Calculated properties

2×1-reconstructed clean Si(001), reaction GeH4(g) → GeH3* + H* (dissociative adsorption) at facing atoms of two dimer rows (bare Si and bare Si), lateral cell area of 2.36 nm² | HSE06-D3(BJ)//r2SCAN+rVV10 (remark: not checked against measurements; a state with two lone dangling bonds may have a lower, spin-polarized form) | energy of the product relative to the separated reactants: -2.16 eV
a-HfO2/a-In3GaZn2O8 stack, added N atom (bonded to 1 H at 1.02 Å, 1 Zn at 2.07 Å and 3 In at 2.15 to 2.36 Å; 2.6 Å into the amorphous In3GaZn2O8 from the interface) at N on O's site with added H (charge 0; 2.4 Å into the amorphous In3GaZn2O8 from the interface) in a stack | HSE06 ΔSCF (remark: atoms' shifts narrowly missed their lab check; one small model of the interface; a lower structure may be missing) | EB(N 1s) with respect to the VBM of a-In3GaZn2O8, calibrated with a single experimental peak: 394.72 eV
MeC(NMe)2* + CH3OH* → MeC(NMe)(NHMe)* + CH3O* on Ru(10-11), HMe-amd: N,N'-dimethylacetamidine, Me-amd: N,N'-dimethylacetamidinate | harmonic transition-state theory on rev-vdW-DF2 (remark: this method missed its lab check on barriers) | log10 of the site-normalized forward rate constant in s⁻¹ at unit coverages, 200 °C: 9.2 | log10 of the site-normalized forward rate constant in s⁻¹ at unit coverages, 300 °C: 9.6 | log10 of the site-normalized forward rate constant in s⁻¹ at unit coverages, 400 °C: 10.0 | log10(k_rev/s⁻¹) at 300 °C, per site at unit coverages: 6.8
InGaZnO4 in the amorphous state, Ga atom (bonded to 4 O; 3.90 Å from the defect) at interstitial H (charge -1; as H on metal; nearest metals Ga at 1.6 Å, Zn at 2.0 Å, Ga at 2.8 Å, In at 3.0 Å and Ga at 3.3 Å) | r²SCAN (remark: such values missed their lab check; a learned potential made the glass; usually not the lowest form at this charge; includes a lasting rearrangement of the glass) | C_Q (e²qQ/h) of ⁷¹Ga: -11.0 MHz | η (EFG): 0.32
O vacancy whose neighbors include 2 N in place of 2 O, near the interface of a-HfO2 on a-InGaZn4O7, z = 0.2 Å into amorphous HfO2, with z = 0 at interface 1 | HSE (remark: one site in one model; the defect moves or rebonds away from this site) | net spin moment, q = +2: 0.00 μB
amorphous Al2O3 with 7.2 OH per nm², surface O atom (bonded to 3 Al, and to Ta of the adsorbate; 1.7 Å below the adsorbate-free surface's top heavy atom) beside intact adsorbed TaF5, coverage 0.90 per nm² | r2SCAN+rVV10 (remark: one small patch, and a learned potential made the glass; the surface is metastable, as it has a lower form; a bond of the surface opens) | minimum O–Al bond length: 1.87 Å | length of the longest oxygen–aluminum bond: 2.02 Å | interatomic distance of the O-Ta bond (substrate to adsorbate): 2.21 Å
self-trapped holes (a peroxide at charge +2) in amorphous In-Ga-Zn oxide (In:Ga:Zn = 1:3:6), on atoms within a few Å of an O site at the top of the valence band, originally bonded to Zn at 1.96 Å, Zn at 1.96 Å, Zn at 2.02 Å, Zn at 2.04 Å, Fermi level at the conduction band minimum, against the perfect film | r²SCAN (remark: a learned potential made the glass; not checked against measurements, and a related check on crystals missed; a single hole may be bound too weakly; one site in one model; a lower form of another sort isn't counted; the holes would rather be in the valence band) | E_f (q = +1): 1.69 eV
gaseous AlMe(OiPr), name: isopropoxo(methyl)aluminium | PBE0-D3(BJ)//ωB97X-D3(BJ) (remark: not checked against measurements) | vertical IE: 7.26 eV | first adiabatic ionization energy: 6.34 eV | EA_v: 0.72 eV | adiabatic electron affinity: 1.04 eV | E(neutral) − E(anion) at the anion's equilibrium geometry: 1.29 eV
free-standing (001) slab of tetragonal (P42/nmc) ZrO2 with 2 cation layers, indices w.r.t. 3.6×3.6×5.2 Å cell, O swapped for 2 F on both sides, 2× per side per 26 Å² | LDA on r2SCAN+rVV10 geometries (remark: not checked against measurements) | energy of the parent bulk crystal relative to the bulk monoclinic (P21/c) phase: 54.7 meV per cation
fragmentation of a free TeS molecule into Te⁺ + S⁻ by inelastic electron scattering | r2SCAN-D4//ωB97X-D3(BJ) (remark: not checked against measurements) | thermochemical threshold Eth(0 K): 10.42 eV
regular As-As bond with added 2 H near the interface of Al2O3 on As-terminated In0.5Ga0.5As(001), 1.2 Å deep in In0.5Ga0.5As, interface 1, top As-terminated In0.5Ga0.5As(001)/Al2O3 interface | r²SCAN (remark: one site in one model; includes a wider rearrangement of the stack; not checked against measurements) | binding energy (positive if bound) relative to 2 separate atoms of interstitial H 9.1 Å into the In0.5Ga0.5As (Fermi level at the VBM of In0.5Ga0.5As): 1.65 eV | binding energy (positive if bound) relative to 2 separate atoms of interstitial H 9.1 Å into the In0.5Ga0.5As (Fermi level at mid-gap of In0.5Ga0.5As): 1.65 eV
amorphous In2O3, In atom (bonded to 5 O and 1 H; to 6 O without the defect; 2.18 Å from the defect) at interstitial H (charge -1; as H on metal; nearest metals In at 1.8 Å, In at 2.0 Å, In at 2.2 Å, In at 3.0 Å and In at 3.4 Å) | HSE06 on r2SCAN geometries (remark: such values missed their lab check, which had only other elements; a learned potential made the glass; usually not the lowest form at this charge; includes a lasting rearrangement of the glass) | ¹¹⁵In nuclear quadrupole coupling constant (C_Q): 238 MHz
amorphous SiO2 with 4.1 OH per nm², carrying the product of O-H* + RuCpEt(CO)2 → O-Ru(C5H5)(CO)2* + C2H6, reaction Ru(C5H5)(CO)2* + H2 → RuH(CO)2* + CpH, 1.45 nm² cell | rev-vdW-DF2//r2SCAN+rVV10 (remark: not checked against measurements; one patch of a glass that a learned potential made; the precursor's own reaction is doubtful; the slab has a lower form) | surface reaction barrier starting from the adsorbed state: 1.82 eV | TS energy relative to separated reactants: 1.73 eV | reaction energy to the fully separated products, referenced to the separated reactants: 1.38 eV
AlH3(N(CH3)3) adsorbed on Al/Sc-terminated Al3Sc(111) precovered with 10.3 Sc per nm², 1.16 nm² cell | r2SCAN+rVV10//rev-vdW-DF2 (remark: the same calculation in rev-vdW-DF2 missed its lab check on clean surfaces; may include the slab's own magnetism; it may split as it lands) | adsorption energy ΔE_ads (exothermic negative): -2.92 eV
polar orthorhombic (Pca21) ZrO2 with Sb on 6.25% of the cation sites and compensating vacancies on 1.56% of the O sites, fully relaxed, one Zr30Sb2O63 SQS, uniform shift-across (SA) switching path through Pbcm, O passing through the cation planes | r²SCAN (remark: the same calculation in r2SCAN+rVV10 missed its lab check; real films switch at far lower fields) | intrinsic coercive field from the maximum slope of the switching path, forward: 13.9 MV/cm | intrinsic Ec from the steepest slope of the path (backward): 14.6 MV/cm
clean Al(111) surface, O atom (in C5MoO5; bonded to C; one of 5 alike) of the adsorbed product of the step Mo(CO)6 → Mo(CO)5* + CO*, adsorbate coverage of 0.91 per nm² | r2SCAN ΔSCF on r2SCAN+rVV10 geometries (remark: not checked against measurements; the product may have lower forms) | O 1s binding energy plus the adsorbate-free surface's work function, minus the 1s binding energy of O bonded to C in gaseous hexacarbonylmolybdenum: -2.95 eV | initial-state part of the O 1s shift (relative to O bonded to C in gaseous hexacarbonylmolybdenum, after adding the adsorbate-free surface's work function): -0.54 eV | final-state (screening) part of the O 1s shift (relative to O bonded to C in gaseous hexacarbonylmolybdenum, after adding the adsorbate-free surface's work function): -2.41 eV